[r2SCAN] Ru3Sn7 (111) surface (Im-3m, No. 229), outermost layer Sn, subsurface Ru3Sn3: outer atoms move out from slab middle (Sn) = -0.04 Å
[r2SCAN+rVV10] Ca2SnSe3 (0001) surface (P-3m1, No. 164), outermost layer a half-occupied layer of Sn, subsurface Se: outer atoms move out from slab middle (Sn) = -0.41 Å